[DFT-HSE06] TiTaN2 [Pmmn]: D(E) averaged from about 0.2 eV below to about 0.2 eV above EF = 0.266 states/eV per atom
[MACE-MPA-0 (machine-learned potential)] MgGa₂Se₂Te₂ [C2, monoclinic], (100)-plane biaxial strain: +1%: volume per atom = 30.2 Å^3/atom
[DFT-HSE06] WV₂ [I4₁/amd, tetragonal]: calculated Eg = 0.00 eV
[DFT-PBEsol] VFeIrPt [Pmmm, orthorhombic] (remark: doubtful): lattice parameter a = 3.683 angstrom, b lattice parameter = 3.764 angstrom, unit-cell parameter c = 3.813 angstrom, ρ = 15.52 g cm⁻³, average nearest-neighbour interatomic distance = 2.633 angstrom
[PET-MAD-S 1.6 (machine-learned potential)] Ta₃TiW₄ [Cmmm, orthorhombic] (remark: without LO-TO splitting): top zone-centre optical mode = 245 cm^-1
[SG4] Cu2HgSnSeTe3 [Cm]: volume per atom = 28.0 Å^3/atom
[PET-OMat-S (machine-learned potential)] HfZrMoRh [F4̄3m, cubic]: longitudinal wave speed cL in a polycrystal = 4.819 km s⁻¹, shear sound speed (polycrystalline) = 2.456 km s⁻¹, Debye temperature derived from elastic moduli = 313.7 K
[WC] Hf₂N₂S [P6₃/mmc, hexagonal]: calculated minimum vertical band gap = 1.915 eV